Simulation summary

compound & symmetry & method & result \\
\hline
Sc-Mg compound Sc$_2$Mg & Cmcm, #63 & r2SCAN meta-GGA & site-projected magnetic moment of Mg 0.05 Bohr magnetons \\
Sc-Mg-Pd-In compound ScMgPdIn & F$\bar{4}$3m, #216 & r2SCAN meta-GGA & Bader partial charge averaged over Sc sites 1.49 e; Bader partial charge averaged over Mg sites 1.56 e; Bader partial charge averaged over Pd sites -1.77 e; Bader partial charge averaged over In sites -1.28 e \\
Y2PdGa & Amm2 & r2SCAN meta-GGA & absorption cross section per unit volume of a small sphere in water from 400 to 700 nm 26 μm²/μm³; absorption cross section per unit volume of a small sphere in water from 700 to 1350 nm 6.3 μm²/μm³ \\
gadolinium tantalum oxide GdTa$_3$O$_9$ & P$\bar{1}$, #2 & r2SCAN meta-GGA & density-of-states mass of conduction electrons 0.96 m_e; effective conduction band density of states (300 K) 2.4e+19 per cm³; spacing of the two lowest conduction bands in the spin channel of the CBM 0.02 eV; effective mass of holes 5.2 m_e; density of states effective mass of holes 4.5 m_e; effective DOS N$_v$ (T = 300 K) 2.4e+20 per cm³ \\
scandium manganese arsenide ScMn$_6$As$_4$ & P$\bar{6}$m2, #187 & r2SCAN meta-GGA & Sc 3d PDOS at E$_F$ (states/eV/Sc atom) 0.47; Mn 3d PDOS at E$_F$ (states/eV/Mn atom) 0.55; As 4s PDOS at E$_F$ (states/eV/As atom) 0.016; As 4p PDOS at E$_F$ (states/eV/As atom) 0.15 \\
La6CBi2 & Fm-3m & r²SCAN+rVV10 & shortest La–C bond length 2.53 Å; shortest La–Bi bond length 3.62 Å \\
palladium tin germanide PdSnGe & F$\bar{4}$3m, #216 & r2SCAN meta-GGA & calculated E$_g$ (with SOC) 0.00 eV \\
Pa-Ru compound PaRu$_3$ & Pm$\bar{3}$m, #221 & r2SCAN meta-GGA & ħω_p 6.67 eV; r.m.s. Fermi speed 5.24 ×10⁵ m/s; λ × ρ$_0$ 6.15 ×10⁻¹⁶ Ω m² \\
rubidium sodium tungsten fluoride Rb$_2$NaWF$_6$ & Fm$\bar{3}$m, #225 & r²SCAN+U shifted to the HSE06 gap & lowest photon energy with direct absorption coefficient α$_{dir}$ ≥ 10 μm⁻¹ 8.20 eV; coefficient of direct absorption for 589 nm light 0.00 per μm; ideal solar conversion efficiency of a 0.5 micron thick PV cell without phonon-assisted absorption 0.0 % \\
Nb-Ni-Cu compound NbNi$_{14}$Cu & P4/mmm, #123 & r2SCAN meta-GGA & mean atomic volume 11.0 Å3/atom \\
Hf-V-Rh-Zn compound HfVRh$_4$Zn$_2$ & P4/mmm, #123 & r2SCAN meta-GGA & site-projected magnetic moment of V 0.59 Bohr magnetons; site-projected magnetic moment of Rh 0.08 Bohr magnetons \\
rubidium thallium chloride RbTl$_4$Cl$_5$ & Immm, #71 & r²SCAN+rVV10 & electron occupation of the 4p subshell per rubidium atom 6.0; DOS-weighted average of E − E$_{VBM}$ over occupied Rb 4p states -9.64 eV; electron occupation of the 6s subshell per thallium atom 1.9; DOS-weighted average of E − E$_{VBM}$ over occupied Tl 6s states -3.51 eV; electron occupation of the 6p subshell per thallium atom 0.7; electron occupation of the 3p subshell per chlorine atom 5.5 \\